Computed values

CuMn(SeO4)2 in C2/m; r²SCAN+U; electron effective mass: 3.40 m_e
FeI<sub>2</sub>Br in Imm2, no. 44; r²SCAN+U+rVV10; electron effective mass: 1.50 m_e
SrSb<sub>2</sub>S<sub>4</sub> in P2<sub>1</sub>/c, no. 14; r²SCAN+rVV10; electron effective mass: 2.20 m_e
ZnGeP<sub>2</sub>O<sub>8</sub> in C2/m, no. 12; r²SCAN; electron effective mass: 0.45 m_e
Ca<sub>2</sub>PN<sub>3</sub> in Cmce, no. 64; r²SCAN; electron effective mass: 0.62 m_e
Au<sub>2</sub>Cs<sub>6</sub>H<sub>3</sub>Cl in C2/m, no. 12; r²SCAN+rVV10; electron effective mass: 0.62 m_e
TiTlCsO<sub>3</sub> in Cmcm, no. 63; r²SCAN; electron effective mass: 1.70 m_e
Cs2KAsO4 in P21/m; r²SCAN; electron effective mass: 0.44 m_e
Tl2GeSe2S in C2/m; r²SCAN+rVV10; electron effective mass: 0.51 m_e
LaWB4 in Pbam; r²SCAN; electron effective mass: 0.53 m_e
(NH4)2Nd2(CO3)(C2O4)3·2H2O in P-1; r²SCAN+rVV10; electron effective mass: 6.70 m_e
InCoF<sub>5</sub> in C2/c, no. 15; r²SCAN+U; electron effective mass: 0.53 m_e
Sb2P4O13 in C2/c; r²SCAN+rVV10; electron effective mass: 1.70 m_e
ZnCoGe2O6 in P-1; r²SCAN+U; electron effective mass: 0.33 m_e
CdRbAs in P6<sub>3</sub>/mmc, no. 194; r²SCAN+rVV10; electron effective mass: 0.03 m_e
Bi<sub>4</sub>GeSe<sub>7</sub> in P-3m1, no. 164; HSE06 + SOC; electron effective mass: 0.16 m_e
Tl4RhSbCl12 in P4/mmm; r²SCAN+rVV10; electron effective mass: 0.88 m_e
Ag<sub>2</sub>NaBr<sub>3</sub> in I4/mmm, no. 139; r²SCAN+rVV10; electron effective mass: 0.26 m_e
BaAg2SnSe3S in P1; r²SCAN+rVV10; electron effective mass: 0.29 m_e
MnAsO<sub>2</sub>At in P2<sub>1</sub>/m, no. 11; r²SCAN; electron effective mass: 4.20 m_e
SnGe2As3 in C2/m; r²SCAN+rVV10; electron effective mass: 0.11 m_e
BiCaBaH in P4/nmm, no. 129; r²SCAN+rVV10; electron effective mass: 0.57 m_e
Ra2PuS6 in P42/nmc; r²SCAN+rVV10; electron effective mass: 44.00 m_e
FeLa<sub>2</sub>CaO<sub>6</sub> in C2/m, no. 12; r²SCAN+U; electron effective mass: 2.70 m_e